First-principles data

With r²SCAN+D3(BJ)-ATM, we obtain for CdSSe2Zn2 (Cm) (+3% uniaxial deformation along [100], cell otherwise fixed) a mean electronic relative permittivity of 6.214 and a long-wavelength refractive index (mean over directions) of 2.493.
Calculations on Nb6PdRh (Pm-3) with DFT-LDA yield a density of states within about 0.4 eV of the Fermi level of 0.973 states/eV per atom and an energy of mixing from Nb3Rh and Nb3Pd in the Pm-3n structure of -0.712 meV/atom.
Calculations on InGa3P3Sb (P3m1) with optPBE-vdW yield a volume of 24.7 Å³ per atom.
With r²SCAN, we obtain for Nb2TiAlC2 (P63mc) a formation energy of -0.77 eV per atom.
With GGA-PBEsol, we obtain for LaPbSOCl (Pm) an electron effective mass of 0.99 electron masses.
Calculations on AgInS2 (R3m) with GGA-PBEsol yield a lowest optical phonon at the zone centre (negative if imaginary) of 33.76 cm⁻¹.
With SCAN, we obtain for B3InP4 (P-4m2) a calculated band gap of 0.24 eV.
Calculations on P2Sc3Se (Immm) with AM05 yield a formation energy of -1.68 eV per atom.
With r²SCAN, we obtain for Ga2AlBN4 (P-42m) a bulk modulus of 234 GPa.
With rVV10, we obtain for As2FeO (Pmc2_1) a magnetic moment of 0.00 μB per atom.
With GGA-PBEsol, we obtain for AgBiO2 (R-3m) a volume of 18.1 Å³ per atom.
With r²SCAN+D3(BJ), we obtain for S4VY (P-1) (at p = 1 GPa) a lowest optical phonon at the zone centre (negative if imaginary) of 83.20 cm⁻¹.